Simulation summary

reaction Co(acac)2* → Co(acac)* + acac* on Co/Si-terminated CoSi(100) precovered with 10.2 H per nm², 1.56 nm² cell, acac: acetylacetonate; rev-vdW-DF2 (remark: DFT didn't follow the whole path); d(Co–O) at the transition state for the bond being cleaved 2.38 Å; modulus of the imaginary harmonic frequency of the transition structure on a rigid slab 148 cm-1; net adsorbate charge at the transition state from Bader analysis -0.82 e; zero-point energy contribution to the forward activation barrier -0.10 eV